{"formula": "(2×1)-reconstructed Si0.5Ge0.5(100) surface with each dimer atom capped by a single hydrogen atom", "case": "reaction Si-H* + Ti(OiPr)4 → Si-Ti(OiPr)3* + iPrOH (ligand exchange on a hydrogen-ended surface), 1.22 nm² simulation cell", "xc": "r2SCAN+rVV10", "remark": "not checked against measurements; one random arrangement of the alloy", "Ea,overall incl. desorption (largest energy increase from any state to a later one) [eV]": 1.25}
{"formula": "inward diffusion of B at the Al/Sc-terminated Al3Sc(111) surface", "case": "1.1 B atoms/nm², from its most stable site up to 2.15 Å deep to that 2.15 to 4.3 Å deep", "xc": "r2SCAN+rVV10 on rescaled rev-vdW-DF2 geometries", "remark": "not checked against measurements; a host atom moved far off its site", "Ea (overall, without ZPE) [eV]": 2.14}
{"formula": "(0001) surface of fluorinated α-Al2O3, 15.3 F atoms/nm²", "case": "ligand transfer F* + BCl3 → Cl* + BFCl2, which hands Cl to a top Al atom (originally bonded to 3 O and 3 F; already with 1 Cl in place of as many F), in-plane supercell area: 1.37 nm2", "xc": "RPBE//r2SCAN+rVV10", "remark": "r2SCAN+rVV10 missed its lab check on barriers; a surface atom is also pulled from its site; the product has a lower form", "Ea,overall (largest rise from any state to a later one, incl. desorption) [eV]": 2.09}
{"formula": "hydroxylated m-HfO2(-111) (2.3 terminal OH/nm², 2.3 bridging OH/nm², 2.3 H2O/nm²)", "case": "etch step *Hf + *OH + HCl(g) → *Hf-Cl + H2O(g) (HCl turning OH into H2O), in-plane supercell area: 1.31 nm2", "xc": "rev-vdW-DF2//r2SCAN+rVV10", "remark": "not checked against measurements; no saddle was found", "Ea,overall (largest rise from any state to a later one, incl. desorption) [eV]": 1.00}
{"formula": "α-quartz SiO2(0001) with a silanol number of 9.7 OH/nm² (all geminal)", "case": "etch step (*O)SiF3 + NH3(g) → *OH + SiF3(NH2)(g) (NH3 breaking the last Si-O back bond; once the site has reacted with 1 HF), lateral cell size: 1.44 nm²", "xc": "HSE06-D3(BJ)//r2SCAN+rVV10 with a CCSD(T) cluster correction", "remark": "r2SCAN+rVV10 missed its lab check on barriers; a better way to the gas may need less; a higher saddle may lie on the way", "effective activation energy Ea,eff (largest rise from any state to any subsequent state, desorption included) [eV]": 1.64}
{"formula": "Si(111), with one H on each top Si atom", "case": "etch step (*Si)3SiH + F(g) → (*Si)3Si• + HF(g) (F• taking H), 1.15 nm² cell", "xc": "RPBE//r2SCAN+rVV10", "remark": "r2SCAN+rVV10 missed its lab check on barriers; a lower path may exist; no saddle was found; semilocal DFT tends to lower or remove radicals' barriers", "effective activation energy Ea,eff (largest rise from any state to any subsequent state, desorption included) [eV]": 0.03}
{"formula": "outward diffusion of H at the Ru/Si-terminated CsCl-type RuSi(110) surface", "case": "1.4 H atoms/nm², from its most stable site 2.15 to 4.3 Å deep to that up to 2.15 Å deep", "xc": "rev-vdW-DF2", "remark": "not checked against measurements", "Ea (overall, without ZPE) [eV]": 0.18, "ZPE correction to Ea [eV]": -0.06, "ν0(300 °C) [s⁻¹]": 1e+13}
{"formula": "H diffusion into the Ru(10-10) surface", "case": "H coverage 1.4 atoms/nm², from the most stable surface site to the most stable subsurface site up to 2.15 Å deep", "xc": "rev-vdW-DF2", "Ea (overall, without ZPE) [eV]": 1.19, "ZPE correction to Ea [eV]": 0.05, "ν0(300 °C) [s⁻¹]": 6.6e+12}
{"formula": "inward migration of H at the PtSi(011) surface with Si termination", "case": "axes b < a < c, 1.3 H atoms/nm², from its most stable site on the surface to that up to 2.37 Å deep", "xc": "rev-vdW-DF2", "remark": "not checked against measurements; run without spin, though it may be magnetic", "Ea (overall, without ZPE) [eV]": 1.97, "ZPE correction to Ea [eV]": -0.1, "ν0(300 °C) [s⁻¹]": 1.2e+13}
{"formula": "uncovered monoclinic ZrO2 (-111)", "case": "etch step *Zr + *OH + HF(g) → *Zr-F + H2O(g) (HF turning OH into H2O; once the site has reacted with 1 HF), in-plane supercell area: 1.33 nm2", "xc": "RPBE//r2SCAN+rVV10", "remark": "not checked against measurements; no saddle was found; the barrier from the intact adsorbed state is unknown", "Ea,overall (largest rise from any state to a later one, incl. desorption) [eV]": 0.24}
{"formula": "inward diffusion of N at the ferromagnetic Co(0001) surface", "case": "nitrogen at 2.1 atoms per nm², moving from its lowest energy minimum at depths up to 2.15 Å to its lowest at depths of 2.15 to 4.3 Å", "xc": "rev-vdW-DF2", "Ea (overall, without ZPE) [eV]": 1.47, "ZPE correction to Ea [eV]": -0.01, "ν0(300 °C) [s⁻¹]": 6.6e+12}
{"formula": "N diffusion into the Mo(110) surface", "case": "6 N adatoms per cell (10.7 per nm²), the least tightly bound one going from its lowest-energy absorbed state up to 2.15 Å deep to the lowest-energy one 2.15–4.3 Å deep, the rest staying on the surface", "xc": "RPBE on rescaled rev-vdW-DF2 geometries", "remark": "not checked against measurements", "Ea (overall, without ZPE) [eV]": 1.69}